Computed values

1. BiTeSe [C2/m], (20-1) surface: DFT (r2SCAN) surface energy 0.08 J/m²
2. BaSrZrNbO6 [F-43m], (110) slab: DFT (r2SCAN) surface energy 1.35 J/m²
3. ZrSnSe4 [Imm2], (015) slab: DFT (r2SCAN) surface energy 0.13 J/m²
4. Zn2GeO4 [Pnma], (100) slab: DFT (r2SCAN) surface energy 0.93 J/m²
5. MnCuGa [P6_3/mmc], (10-12) slab: DFT (r2SCAN) surface energy 1.32 J/m²
6. Ba3Bi5 [Fdd2], (011) surface: r²SCAN+rVV10 surface energy 0.49 J/m²
7. YbNi4Cd [F-43m], (110) slab: DFT (r2SCAN) surface energy 1.80 J/m²
8. Ga3Se [R-3m], (10-11) slab: r²SCAN+rVV10 surface energy 0.53 J/m²